Computed values

formula; symmetry; case; functional; remark; result
Sc3GaCN; P-3m1; W substituting for Sc (next to 3 C), 1 in 18; optB88-vdW; doubtful: it includes the strain energy of another functional's geometry; substitutional energy -1.33 eV
Ag2Zn8Ga; C2/m; (100) surface, 20.1 Å film; N12; -; work function Φ 3.88 eV
PtRhYSi2; I-4m2; point defect Vac_Si×, 25-atom cell, from the pure elements; PBEsol; -; formation enthalpy 2.62 eV
BaNb2O6; Pbam; Ru substituting for Nb, 1 in 8; PBEsol; -; substitutional energy 6.97 eV
Ir8ReMn; P4/m; -; r2SCAN; -; "ρ 20.83 g/cm³; mean nearest-neighbour distance 2.685 Å; lattice parameter a 6.070 Å; unit-cell parameter c 3.849 Å; mean Mn–neighbor distance (12 nearest neighbors) 2.734 Å; mean Re–neighbor distance (12 nearest neighbors) 2.694 Å"
MgAl2Se4; I-4; As substituting for Se, 1 in 20; HSE06; -; "calculated E_LUMO − E_HOMO 1.874 eV; net spin magnetic moment per cell 1 μ_B; maximum spin magnetic moment on a single atom 0.427 μ_B"
PdPtZrSc(110); F-43m; 7.0 Å film; r2SCAN; -; specific surface energy 1.30 J m⁻²
ZnRhSr(100); P4/nmm; 6.7 Å film; HSE03; -; calculated band-gap energy 0.00 eV
Bi2CoTi4; C2/c; point defect Vac_Bi×, 28-atom cell; BEEF-vdW; -; average DOS within approximately ±0.4 eV of the Fermi level 1.171 states/eV per atom
Zr2AgSe4; I41/amd; Sb substituting for Ag, 1 in 4; PBEsol; -; substitutional energy 1.99 eV
Al2Ta3; P4/mbm; -; HISS+SOC; -; calculated band-gap energy 0.00 eV
Fe3Sr4LiO12; Im-3m; point defect Vac_Sr×, 40-atom cell; HSE12s; -; "net spin magnetic moment per cell 26 μ_B; maximum spin magnetic moment on a single atom 3.447 μ_B"
FeBe12; I4/mmm; -; r²SCAN+rVV10; -; average DOS within approximately ±0.4 eV of the Fermi level 0.195 states/eV per atom
VSn3S3Se5; Pm; sheet, 1 layer; r²SCAN+D3(BJ); -; work function Φ 5.86 eV
IrRu3(11-20); P-6m2; 8.1 Å film; vdW-DF-cx; -; work function Φ 4.34 eV
Sc4Rh2CuZn; R-3m; (10-10) surface, 6.6 Å film; WC; -; average DOS within approximately ±0.2 eV of the Fermi level 0.803 states/eV per atom